Simulation summary

According to GW (G0W0 from PBEsol), wurtzite magnesium telluride (space group P63mc, no. 186) has a calculated minimum direct band gap of 3.483 eV. In experiments on MgTe (P63mc), the band gap is 3.49 eV (β, wurtzite, direct).